According to PET-OMat-S (machine-learned potential), PdNi6Ag2In3 in P3m1, trigonal has a ΔH_f of 0.05 eV per atom. At the SevenNet-l3i5 (machine-learned potential) level, V4CrCo3 in P4/mmm, tetragonal (+2% biaxial strain in the (001) plane) shows a V/N of 12.1 Å³ per atom. At the r2SCAN+D3(BJ) level, Nb2Se in P4/nmm (+2% biaxial strain in the (001) plane) shows a computed E_g of 0.00 eV. At the r2SCAN+rVV10 level, InAl3STe5 in Cm, monoclinic shows a ΔH_f of -0.56 eV per atom. According to HSE06, Cs2AgBiCl6 double perovskite (-2.25% biaxial strain in the (001) plane) has a theoretical density of 4.180 g/cc, an average nearest-neighbor distance of 2.884 Å, a minimum first-shell distance around Ag of 2.643 Å, a maximum first-shell Ag–neighbour separation r_max of 2.866 Å and a strain along the (001) plane normal of 2.362 %. At the PBEsol level, Zn2AlBiO6 in R3, rhombohedral shows an optical transition energy (median) of 5.567 eV. According to r2SCAN+D3(BJ), TaWZr2S8 in P3m1 has a ΔH_f of -1.33 eV per atom. At the TM level, Cu3Sn2Sb in P4/mmm, tetragonal shows a reflectance at 589 nm of 78.42 %, a 589 nm extinction coefficient of 5.081, a n(193 nm) of 0.613 and a 193 nm extinction coefficient of 2.254. According to PBEsol+DMFT, inverse Heusler Mn2CoGe in F-43m has a highest long-lived on-site d-electron moment in the paramagnetic (PM) phase of 2.795 μB and a maximum equal-time d-shell moment of 3.114 μB. At the HSE06 level, anti-Ruddlesden–Popper Ca4As2O (+1.5% biaxial strain in the (100) plane) shows a computed smallest valence-to-conduction band gap at the same k-point of 2.185 eV, an energy relative to the unstrained structure of 4.240 meV/atom and a ⟨σ_∥⟩ (tension positive) of 2.026 GPa. According to PBEsol, CaNiSi3 in Cmmm, orthorhombic has a bulk elastic modulus of 106 GPa. At the PET-OMat-S (machine-learned potential) level, GaAl2Sb3 in P3m1, trigonal (P3m1 order with 33% unlike pairs) shows an energy relative to the ordered P63mc structure of -0.142 meV/atom.